Computed values

formula  symmetry  system  method  result
Sr3NbFe2O9  P-3m1  -  r2SCAN+rVV10  near-Fermi-level density of states (DOS, window half-width ≈ 0.4 eV) 0.178 states/eV per atom; DOS spin polarization near E_F -0.47 %; highest spin magnetic moment among all atomic sites 3.637 Bohr magnetons
iridium oxide  P42/mnm  Co_Ir, 25% Co-doped  WC+SOC  near-Fermi-level density of states (DOS, window half-width ≈ 0.4 eV) 0.512 states/eV per atom
ScHfIrCu  F-43m  Ti_Hf, substituted fraction x = 1/8  HSEsol  near-Fermi-level density of states (DOS, window half-width ≈ 0.4 eV) 0.503 states/eV per atom
YCu3O4  Pm-3n  -  AM05  near-Fermi-level density of states (DOS, window half-width ≈ 0.4 eV) 0.396 states/eV per atom
ScHfMo4  F-43m  W_Mo, substituted fraction x = 1/16  r²SCAN  near-Fermi-level density of states (DOS, window half-width ≈ 0.4 eV) 0.783 states/eV per atom
TiNb4TaC6  P1  V_C^{0} (next to 4 Nb and 2 Ti), 36-site supercell  LDA  near-Fermi-level density of states (DOS, window half-width ≈ 0.4 eV) 0.340 states/eV per atom
Sc6ZrS8  Fm-3m  N_i^{0}, 30-site supercell  LDA  near-Fermi-level density of states (DOS, window half-width ≈ 0.4 eV) 0.440 states/eV per atom
TaV3Te8  R-3m  -  r2SCAN+D3(BJ)  near-Fermi-level density of states (DOS, window half-width ≈ 0.4 eV) 0.571 states/eV per atom; DOS spin polarization near E_F 58.25 %; highest spin magnetic moment among all atomic sites 1.716 Bohr magnetons